Computed values

crystal & functional & coherence fraction κC/(κP + κC) at 300 K from r2SCAN BTE calculations [%] & lattice thermal conductivity anisotropy κ_max/κ_min at 300 K (r2SCAN) & r2SCAN phonon thermal conductivity κph in the direction of poorest heat conduction at 300 K [W m⁻¹ K⁻¹] & mode-averaged phonon linewidth normalized by frequency at 300 K with the r2SCAN meta-GGA [%] & κl,avg (300 K, phonon BTE, r2SCAN) [W m⁻¹ K⁻¹] \\
\hline
CaFe2O4-type SrIn2O4 & Boltzmann equation in r2SCAN & 6.04 & 2.03 & 5.18 & 2.0 & 7.11 \\